formula	space group	theory	remark	result
PtBr3	R-3, no. 148	rev-vdW-DF2	not checked against measurements	heat of formation at 298 K from solid platinum and Br2 gas at 1 bar, with harmonic phonons -0.459 eV per atom
Nb3Br8	R-3m	RPBE//rev-vdW-DF2	not checked against measurements; open d shells are described poorly without a U	heat of formation at 298 K from solid niobium and Br2 gas at 1 bar, with harmonic phonons -0.864 eV per atom
MnP-type WP	-	r2SCAN+rVV10//rev-vdW-DF2	not checked against measurements	ΔfH at T = 298 K, harmonic, referenced to W(s) + black P -0.404 eV per atom
Cu9Al4	P-43m	optB88-vdW//rev-vdW-DF2	-	ΔHf(298 K), harmonic approximation -0.204 eV per atom
alpha-Al2O3	R-3c, no. 167	RPBE//rev-vdW-DF2	not checked against measurements	heat of formation at 298 K from solid aluminum and O2 gas at 1 bar, with harmonic phonons -2.743 eV per atom
AlB2-type ScB2	-	r2SCAN+rVV10//rev-vdW-DF2	not checked against measurements; counts from a magnetic state of an element, which rev-vdW-DF2 finds nonmagnetic	ΔHf(298 K), harmonic approximation -0.936 eV per atom
Co2B	I4/mcm, no. 140	RPBE//rev-vdW-DF2	not checked against measurements	ΔHf(298 K), harmonic approximation -0.234 eV per atom
tetragonal ZrH2	-	rev-vdW-DF2	not checked against measurements	heat of formation at 298 K from solid zirconium and H2 gas at 1 bar, with harmonic phonons -0.575 eV per atom
V4P3	Cmcm	rev-vdW-DF2	not checked against measurements	ΔfH at T = 298 K, harmonic, referenced to V(s) + black P -0.866 eV per atom
AlB2-type VB2	P6/mmm, no. 191	r2SCAN+rVV10//rev-vdW-DF2	not checked against measurements	ΔHf(298 K), harmonic approximation -0.790 eV per atom
V7Al45	C2/m, no. 12	optB88-vdW//rev-vdW-DF2	-	ΔHf(298 K), harmonic approximation -0.165 eV per atom
RhZn13	C2/m	optB88-vdW//rev-vdW-DF2	not checked against measurements	ΔHf(298 K), harmonic approximation -0.119 eV per atom
C49 ZrSi2	-	optB88-vdW//rev-vdW-DF2	-	ΔHf(298 K), harmonic approximation -0.584 eV per atom
Rh2O3	Pbcn	RPBE//rev-vdW-DF2	not checked against measurements	heat of formation at 298 K from solid rhodium and O2 gas at 1 bar, with harmonic phonons -0.475 eV per atom
epsilon-TaN	P-62m, no. 189	RPBE//rev-vdW-DF2	not checked against measurements	heat of formation at 298 K from solid tantalum and N2 gas at 1 bar, with harmonic phonons -0.980 eV per atom
Nb5P3	Pnma, no. 62	r2SCAN+rVV10//rev-vdW-DF2	not checked against measurements	ΔfH at T = 298 K, harmonic, referenced to Nb(s) + black P -1.003 eV per atom
Sc4C3	I-43d, no. 220	rev-vdW-DF2	not checked against measurements	ΔHf(298 K), harmonic approximation -0.631 eV per atom
theta-CuAl2	-	RPBE//rev-vdW-DF2	-	ΔHf(298 K), harmonic approximation -0.155 eV per atom
MoO2Br2	Cc, no. 9	optB88-vdW//rev-vdW-DF2	not checked against measurements; has imaginary modes	harmonic enthalpy of formation at 298 K from solid Mo, O2 gas at 1 bar and Br2 gas at 1 bar -1.556 eV per atom
high-temperature V3O5	C2/c, no. 15	RPBE//rev-vdW-DF2	not checked against measurements; open d shells are described poorly without a U	heat of formation at 298 K from solid vanadium and O2 gas at 1 bar, with harmonic phonons -2.146 eV per atom
RuI3	Pmmn, no. 59	rev-vdW-DF2	not checked against measurements	heat of formation at 298 K from solid ruthenium and I2 gas at 1 bar, with harmonic phonons -0.345 eV per atom
RuBr3	P6_3/mcm, no. 193	r2SCAN+rVV10//rev-vdW-DF2	not checked against measurements; has imaginary modes; open d shells are described poorly without a U	heat of formation at 298 K from solid ruthenium and Br2 gas at 1 bar, with harmonic phonons -0.624 eV per atom
tetragonal Mo2N	-	RPBE//rev-vdW-DF2	not checked against measurements; has imaginary modes	heat of formation at 298 K from solid molybdenum and N2 gas at 1 bar, with harmonic phonons -0.148 eV per atom
γ-ZrH	P4_2/mmc, no. 131	rev-vdW-DF2	not checked against measurements	heat of formation at 298 K from solid zirconium and H2 gas at 1 bar, with harmonic phonons -0.420 eV per atom